At the HISS level, Al-site Tc in wurtzite AlN (space group P6_3mc) (M_tot = 2 μ_B at q = +2, M_tot = 1 μ_B at q = +1) (remark: such values missed their lab check) shows a vertical emission energy for radiative electron capture at charge state +2 of 3.72 eV, a vertical absorption energy for exciting an electron from the defect at charge +1 to the conduction band of 5.24 eV, a photon energy of vertical emission on hole capture at charge +1, if radiative of 1.37 eV and an E_opt (vertical), hole photoionization to the valence band from charge +2 of 2.90 eV.
At the DFT-HSE06 level, Ti-site Co in rutile (TiO2) (M_tot = 2 μ_B at q = +1, M_tot = 1 μ_B at q = 0) (remark: one charge is never the lowest (negative U); the same atoms are lower as another defect; depends on the cell's size; such energies were too low in their lab check) shows a vertical emission energy for radiative electron capture at charge state +1 of 1.77 eV.
At the HISS level, a native C interstitial complexed with an interstitial H atom in 4H-SiC (total magnetic moment 1 μB for q = 0 and 0 μB for q = -1, metastable configuration at q = -1) (remark: such values missed their lab check) shows a vertical emission energy for radiative electron capture at charge state 0 of 0.17 eV, a vertical absorption energy for exciting an electron from the defect at charge -1 to the conduction band of 0.94 eV, a photon energy of vertical emission on hole capture at charge -1, if radiative of 2.74 eV and an E_opt (vertical), hole photoionization to the valence band from charge 0 of 3.51 eV.
At the DFT-r2SCAN level, Ga-site Co in monoclinic Ga2O3 (Ga site with O coordination number 6 and average bond distance 2.00 Å, supercell moment 2 μB for charge 0, 3 μB for charge -1, metastable atomic arrangement for charge 0) (remark: a lower electronic state was found; the host also self-traps holes; such energies were too low in their lab check) shows a photon energy of vertical emission on hole capture at charge -1, if radiative of 0.85 eV and an E_opt (vertical), hole photoionization to the valence band from charge 0 of 2.85 eV.
At the DFT-HSE06 level, Sr on Hf's site next to a vacancy of O in monoclinic HfO2 (space group P21/c) (on the O site with 3 Hf neighbours at a mean 2.08 Å, net spin 1 μB at charge +1 and 0 μB at charge 0) (remark: one charge is never the lowest (negative U); such energies were too low in their lab check) shows a vertical emission energy for radiative electron capture at charge state +1 of 3.83 eV.
According to DD-r²SCAN, O-site N in m-ZrO2 (O site with Zr coordination number 3 and average bond distance 2.09 Å, supercell moment 1 μB for charge +2, 0 μB for charge +1, metastable atomic arrangement for charge +1) (remark: it has rearranged away from the named sites; one charge is never the lowest (negative U); the host also self-traps holes; such values missed their lab check) has a photon energy of vertical emission on hole capture at charge +1, if radiative of 0.84 eV and an E_opt (vertical), hole photoionization to the valence band from charge +2 of 3.92 eV.
At the HISS level, Si-site Mg complexed with Si on the N site in β-Si3N4 (N site with Si coordination number 3 and average bond distance 1.74 Å, supercell moment 1 μB for charge +2, 0 μB for charge +1, metastable atomic arrangement for charge +1) (remark: it has rearranged away from the named sites; a lower electronic state was found; such values missed their lab check) shows a vertical emission energy for radiative electron capture at charge state +2 of 1.95 eV, a vertical absorption energy for exciting an electron from the defect at charge +1 to the conduction band of 3.90 eV, a photon energy of vertical emission on hole capture at charge +1, if radiative of 2.72 eV and an E_opt (vertical), hole photoionization to the valence band from charge +2 of 4.68 eV.
According to DFT-HSE06, O-site N in corundum (Al2O3) (M_tot = 1 μ_B at q = 0, M_tot = 0 μ_B at q = -1) (remark: such energies were too low in their lab check) has a vertical emission energy for radiative electron capture at charge state 0 of 3.67 eV, a vertical absorption energy for exciting an electron from the defect at charge -1 to the conduction band of 6.66 eV, a photon energy of vertical emission on hole capture at charge -1, if radiative of 1.46 eV and an E_opt (vertical), hole photoionization to the valence band from charge 0 of 4.45 eV.
At the HISS level, As-site S complexed with a vacant Ga site in ZB GaAs (M_tot = 1 μ_B at q = -1, M_tot = 0 μ_B at q = -2) (remark: such values missed their lab check) shows a vertical emission energy for radiative electron capture at charge state -1 of 0.64 eV, a vertical absorption energy for exciting an electron from the defect at charge -2 to the conduction band of 1.25 eV, a photon energy of vertical emission on hole capture at charge -2, if radiative of 0.46 eV and an E_opt (vertical), hole photoionization to the valence band from charge -1 of 1.08 eV.
According to DFT-r2SCAN, Al on Si's site next to Sn on Si's site in α-quartz SiO2 (space group P3221) (net spin 2 μB at charge +1 and 1 μB at charge 0, in a metastable form at charge 0) (remark: one charge would lose its carrier to a band; depends on the cell's size; such energies were too low in their lab check) has a vertical emission energy for radiative electron capture at charge state +1 of 6.37 eV and an E_opt (vertical), hole photoionization to the valence band from charge +1 of 0.24 eV.
According to DFT-r2SCAN, a vacant Si site in zircon (ZrSiO4) (M_tot = 1 μ_B at q = -3, M_tot = 0 μ_B at q = -4) (remark: one charge is never the lowest (negative U); such energies were too low in their lab check) has a vertical emission energy for radiative electron capture at charge state -3 of 1.75 eV, a vertical absorption energy for exciting an electron from the defect at charge -4 to the conduction band of 4.24 eV, a photon energy of vertical emission on hole capture at charge -4, if radiative of 1.00 eV and an E_opt (vertical), hole photoionization to the valence band from charge -3 of 3.48 eV.
According to DFT-r2SCAN, Ga-site Sb in 3C-GaP (M_tot = 0 μ_B at q = +2, M_tot = 1 μ_B at q = +1) (remark: such energies were too low in their lab check) has a vertical emission energy for radiative electron capture at charge state +2 of 0.89 eV, a vertical absorption energy for exciting an electron from the defect at charge +1 to the conduction band of 1.38 eV, a photon energy of vertical emission on hole capture at charge +1, if radiative of 0.47 eV and an E_opt (vertical), hole photoionization to the valence band from charge +2 of 0.96 eV.
According to DFT-r2SCAN, a vacancy of O next to a vacancy of O in HfZrO4 (space group Pc) (on the O site with 2 Hf + 1 Zr neighbours at a mean 2.11 Å and the O site with 2 Hf + 2 Zr neighbours at a mean 2.19 Å, net spin 1 μB at charge +3 and 0 μB at charge +2, in a metastable form at charge +3) (remark: one charge is never the lowest (negative U); the pair isn't bound at some charges; the host also self-traps holes; such energies were too low in their lab check) has a photon energy of vertical emission on hole capture at charge +2, if radiative of 1.88 eV and an E_opt (vertical), hole photoionization to the valence band from charge +3 of 3.69 eV.
According to DFT-HSE06, Ge-site vanadium in tetragonal GeO2 (M_tot = 0 μ_B at q = +1, M_tot = 1 μ_B at q = 0) (remark: such energies were too low in their lab check) has a vertical emission energy for radiative electron capture at charge state +1 of 1.99 eV and an E_opt (vertical), hole photoionization to the valence band from charge +1 of 1.78 eV.
According to DD-r²SCAN, Mg-site vanadium in rock salt MgO (M_tot = 2 μ_B at q = +1, M_tot = 3 μ_B at q = 0) (remark: such values missed their lab check) has a vertical emission energy for radiative electron capture at charge state +1 of 2.68 eV, a vertical absorption energy for exciting an electron from the defect at charge 0 to the conduction band of 5.41 eV, a photon energy of vertical emission on hole capture at charge 0, if radiative of 3.21 eV and an E_opt (vertical), hole photoionization to the valence band from charge +1 of 5.94 eV.
At the DFT-HSE06 level, Sn-site Pd in rutile SnO2 (M_tot = 1 μ_B at q = +1, M_tot = 0 μ_B at q = 0) (remark: such energies were too low in their lab check) shows a vertical emission energy for radiative electron capture at charge state +1 of 1.64 eV and an E_opt (vertical), hole photoionization to the valence band from charge +1 of 1.22 eV.
At the HISS level, N on the B site in hexagonal BN (M_tot = 1 μ_B at q = +1, M_tot = 0 μ_B at q = 0) (remark: such values missed their lab check) shows a vertical emission energy for radiative electron capture at charge state +1 of 2.95 eV, a vertical absorption energy for exciting an electron from the defect at charge 0 to the conduction band of 4.93 eV, a photon energy of vertical emission on hole capture at charge 0, if radiative of 1.33 eV and an E_opt (vertical), hole photoionization to the valence band from charge +1 of 3.31 eV.
According to HISS, N on O's site in cubic Y2O3 (space group Ia-3) (net spin 1 μB at charge +2 and 0 μB at charge +1) (remark: one charge is never the lowest (negative U); the spin is unsure; the host also self-traps holes; such values missed their lab check) has a photon energy of vertical emission on hole capture at charge +1, if radiative of 1.25 eV and an E_opt (vertical), hole photoionization to the valence band from charge +2 of 4.01 eV.
At the HISS level, a substitutional Ge atom complexed with a substitutional Mg atom in diamond (C) (M_tot = 1 μ_B at q = -1, M_tot = 0 μ_B at q = -2) (remark: it has rearranged away from the named sites; the pair isn't bound at some charges; such values missed their lab check) shows a vertical emission energy for radiative electron capture at charge state -1 of 0.18 eV, a vertical absorption energy for exciting an electron from the defect at charge -2 to the conduction band of 1.10 eV, a photon energy of vertical emission on hole capture at charge -2, if radiative of 4.92 eV and an E_opt (vertical), hole photoionization to the valence band from charge -1 of 5.83 eV.
According to HISS, a substitutional Au atom complexed with a substitutional Sn atom in diamond cubic Si (space group Fd-3m) (M_tot = 2 μ_B at q = +1, M_tot = 1 μ_B at q = 0) (remark: the spin is unsure; such values missed their lab check) has a vertical emission energy for radiative electron capture at charge state +1 of 0.80 eV, a vertical absorption energy for exciting an electron from the defect at charge 0 to the conduction band of 1.13 eV, a photon energy of vertical emission on hole capture at charge 0, if radiative of 0.29 eV and an E_opt (vertical), hole photoionization to the valence band from charge +1 of 0.62 eV.
At the HISS level, Ti-site Hg in antiferrodistortive TiSrO3 (total magnetic moment 0 μB for q = 0 and 1 μB for q = -1, metastable configuration at q = 0) (remark: one charge is never the lowest (negative U); depends on the cell's size; may include a distortion of the host itself; such values missed their lab check) shows a vertical emission energy for radiative electron capture at charge state 0 of 1.25 eV, a vertical absorption energy for exciting an electron from the defect at charge -1 to the conduction band of 3.89 eV, a photon energy of vertical emission on hole capture at charge -1, if radiative of 0.17 eV and an E_opt (vertical), hole photoionization to the valence band from charge 0 of 2.81 eV.
At the DFT-r2SCAN level, In-site Os in zinc blende InP (space group F-43m) (M_tot = 0 μ_B at q = +1, M_tot = 1 μ_B at q = 0) (remark: such energies were too low in their lab check) shows a vertical emission energy for radiative electron capture at charge state +1 of 0.07 eV, a vertical absorption energy for exciting an electron from the defect at charge 0 to the conduction band of 0.36 eV, a photon energy of vertical emission on hole capture at charge 0, if radiative of 0.67 eV and an E_opt (vertical), hole photoionization to the valence band from charge +1 of 0.96 eV.
At the DFT-r2SCAN level, Ga-site Sn complexed with a vacant Zn site in ZnGaInO4 (space group P2/m) (ordered-cation model, N↑ − N↓ equivalent to 1 μB at q = +2 and 0 μB at q = +1) (remark: one charge is never the lowest (negative U); such energies were too low in their lab check) shows a vertical emission energy for radiative electron capture at charge state +2 of 0.39 eV and an E_opt (vertical), hole photoionization to the valence band from charge +2 of 1.40 eV.
According to DFT-HSE06, interstitial H in Cu2O (space group Pn-3m) (net spin 1 μB at charge 0 and 0 μB at charge -1, in a metastable form at charge -1) (remark: such energies were too low in their lab check) has a vertical emission energy for radiative electron capture at charge state 0 of 0.19 eV, a vertical absorption energy for exciting an electron from the defect at charge -1 to the conduction band of 0.54 eV, a photon energy of vertical emission on hole capture at charge -1, if radiative of 1.49 eV and an E_opt (vertical), hole photoionization to the valence band from charge 0 of 1.84 eV.